compound  symmetry  functional  magnetic moment [μ_B/atom]
ordered ScSe0.75S0.25  P-3m1, No. 164  DFT-r2SCAN  0.00